the aqueous conversion of [InCl3(OH)(H2O)2]⁻ (octahedral, singlet) to [InCl3(OH)(H2O)]⁻ (trigonal bipyramidal, singlet), balanced by liquid water
functional: ωB97M-V/SMD//B3LYP-D4 with 12 explicit outer waters and a learned potential's vibrations
remark: not checked against measurements; unsure by about 10 kJ/mol
Gibbs energy change under standard-state conditions at 25 °C: 2.0 kJ mol⁻¹

*SiHI3 → *SiI3 + *H on TaSi2(10-12) (Si-terminated)
functional: harmonic transition-state theory on rev-vdW-DF2
remark: this method missed its lab check on barriers
log₁₀ of the forward rate constant k_f (s⁻¹) at 200 °C: 11.3
log₁₀ of the forward rate constant k_f (s⁻¹) at 300 °C: 11.6
log₁₀ of the forward rate constant k_f (s⁻¹) at 400 °C: 11.8
log10 k_b (s⁻¹ per site, unit coverages) at 300 °C: 0.9
log10 of the reactive sticking probability at 300 °C: -0.3

reaction 2 Ni(Me-amd)2(g) + 1/2 Si2H6(g) → Ni2Si(s) + 4 CH3NC(CH3)NCH2(g) + 7/2 H2(g), Me-amd: N,N'-dimethylacetamidinate
functional: CCSD(T) with measured sublimation enthalpies and rev-vdW-DF2's formation energy of the solid
ΔH_rxn(298 K): 1.70 eV

4H-SiC [P63mc], Zn on Si's site, 4H polytype, charge -1, spin 1/2, on the hexagonal site of Si, about Cs symmetry, nucleus: C with 4 Si at 1.88 to 1.89 Å, 2.94 Å from the atom with the most spin
functional: HSE06 hybrid DFT
A(¹³C) principal value (smallest in magnitude): 5.84 MHz
intermediate-magnitude principal value of the ¹³C hyperfine tensor: 6.13 MHz
¹³C hyperfine principal value A_zz (largest in magnitude): 18.0 MHz
core-polarization contribution to the ¹³C isotropic hyperfine coupling constant: -4.21 MHz

bare MgO(100), intact adsorbed trisilylamine, coverage 0.71 per nm²
functional: r2SCAN on r2SCAN+rVV10 geometries
remark: at best metastable, as a reacted form is lower
vacuum-level shift upon adsorption (vs. the adsorbate-free surface): 0.48 eV

gas-phase reaction Al(C2H5)2Cp → AlH(C2H5)Cp + C2H4
functional: transition-state theory on r2SCAN-D4//PBE0-D3(BJ) with Lindemann falloff
remark: the same calculation in ωB97M-V missed its lab check on main-group rates
common logarithm of the gas-phase rate coefficient in s⁻¹ at 300 °C, N2 pressure 100 Pa: -0.4

H3PO4-induced Si–Si bond scission in the silicon model cluster Si(SiH3)(OH)2–SiH3 in the aqueous phase, adduct-free direct pathway, 1 M etchant, 3 added explicit waters
functional: r2SCAN-D4/SMD//B3LYP-D4
remark: this method missed its lab check
activation free energy at 25 °C (largest rise from the reactants or any earlier minimum): 86.2 kJ mol⁻¹
per-bond log10 TST rate (rate in s⁻¹) for 1 M etchant at T = 25 °C: -2.3

TiN(111), with a full layer of O in the places of the next N, and H on one O in three, MoO2Cl2 adsorbed on a full inhibitor layer of trimethoxy(propyl)silane (bound by Si(nPr)(OMe)3 + H* → SiC5H13O2* + CH4O; 1.8 per nm²), 1.62 nm² cell
functional: transition-state theory on rev-vdW-DF2//r2SCAN+rVV10
remark: not checked against measurements; the adsorbed precursor is ionized, so this holds only at about one per cell; with estimated vibrations
Arrhenius desorption activation energy of the intact molecule at 400 °C: 0.51 eV
log10 of the molecular desorption rate constant in s⁻¹ at 250 °C: 11.4
log10 of the molecular desorption rate constant in s⁻¹ at 400 °C: 12.6